DFT results

At the LAK level, a HgZn3S4(010) slab (space group Cm) (7.7 Å slab) shows a VBM depth below vacuum of 6.38 eV.